First-principles data

## ScTi$_3$N$_4$ in Pm$\bar{3}$m, #221
PET-OMat-S (machine-learned potential) results
shear modulus (Hill average): 164.4 GPa
Young's modulus (Hill average): 404.3 GPa
elastic constant C11: 491.8 GPa
elastic constant C12: 128.1 GPa
elastic constant C44: 153.7 GPa